Calculated properties

| Compound | Space group | System | Functional | Remark | Result |
|---|---|---|---|---|---|
| Mo2VTiN4 | P-6m2 | S_N center (next to 3 Mo and 3 V), 1/16 substitution | r2SCAN-L | - | DOS near E_F (about ±0.4 eV) 0.416 states/eV per atom |
| Zn4AuPtLa2 | Amm2 | Pt_La^{0} center (next to 3 Au and 10 Zn), 32-atom supercell | r2SCAN meta-GGA | - | DOS near E_F (about ±0.4 eV) 0.500 states/eV per atom |
| HgSnCs2Br6 | Fm-3m | V_Sn^{0} center, 40-atom supercell | DFT (PBEsol) | doubtful | total spin moment per cell 0.000 Bohr magnetons |
| ZrCuP2(100) | P4/nmm | 3.6-Å-thick slab | r2SCAN meta-GGA | - | γ_surf 1.36 J m-2 |
| CrW(001) | Imma | 17.0-Å-thick slab | OFR2 | doubtful: it includes the strain energy of another functional's geometry | γ_surf 3.32 J m-2 |
| Cd2MgSe3 | C2/m | - | r2SCAN meta-GGA | - | E_form -0.91 eV/atom |
| ZrHfS2Se2 | P3m1 | Br_S center (site 3 of 4), 1/12 substitution | r2SCAN meta-GGA | doubtful: the moment doesn't fit the electron count, so bands are partly filled on this k-mesh | total spin moment per cell 0.616 Bohr magnetons; largest atomic spin magnetic moment 0.108 Bohr magnetons |
| Sn6AuNi(11-20) | R-3 | 12.7-Å-thick slab | SOGGA | - | vacuum work function 4.19 eV |
| Zn2V9Si16 | P1 | pair in the far arrangement | DFT (PBEsol) | doubtful | pair interaction energy E_int (negative values indicate attraction) 0.197 eV |
| MoTa6 | - | (10-11)-oriented film, ~8 Å thick ({653} of the parent cubic lattice), outermost Ta replaced by Nb | HSE06 hybrid DFT | - | vacuum work function 3.86 eV |
| Fe3CoNi | - | (11-20) film, about 7 Å thick, with Ru for the outermost Fe | HSE06 hybrid DFT | - | theoretical electronic band gap 0.00 eV |
| GeSi11 | R3 | H_i^{0} center, 48-atom supercell | DFT (PBEsol) | doubtful | total spin moment per cell 0.197 Bohr magnetons; largest atomic spin magnetic moment 0.008 Bohr magnetons |
| BiRh2Ba3O9 | P-3m1 | V_O^{0} center (next to 1 Rh), supercell size: 30 atoms, reference: pure elements | MACE-MPA-0 (machine-learned potential) | - | formation energy 1.63 eV |
| Bi2Ba5O2 | P4/mmm | V_Ba^{0} center (13-fold site), 36-atom supercell | DFT (PBEsol) | - | theoretical largest eigenvalue gap in the neighborhood of the Fermi level 0.464 eV; theoretical gap between the highest occupied and lowest unoccupied levels 0.000 eV |
| WC-type VN | P-6m2 | - | PBEsol+DMFT | - | maximum PM-phase persistent d-shell moment 0.032 Bohr magnetons; max. instantaneous d moment 1.667 Bohr magnetons; quasiparticle mass enhancement 1/Z 1.234 |
| In4AuPd3Ba2 | C222 | La_Ba center, 1/6 substitution | DFT (PBEsol) | - | DOS near E_F (about ±0.4 eV) 0.599 states/eV per atom |